1. hexagonal YNi$_3$AlB (yttrium nickel aluminum boride) (space group P6/mmm, no. 191), C$_{\mathrm{i}}^{×}$ defect, 36-atom cell: HSE03 near-Fermi-level density of states (DOS, window half-width ≈ 0.4 eV) 0.447 states/eV per atom
2. tetragonal intermetallic TaW$_6$ (space group I4/mmm, no. 139), (1 0 1)-oriented surface, 9.4 Å film: DFT-LDA E$_{vac}$ − E$_F$ 3.71 eV